Simulation summary

TiTeSe4O12 [P-1, No. 2] was studied in PBE0-1/3 (remark: doubtful: it includes the strain energy of another functional's geometry), where its E_mix (ref. TeSe2O6 and TiSe2O6, both P21/c) equals 3.897 meV per atom.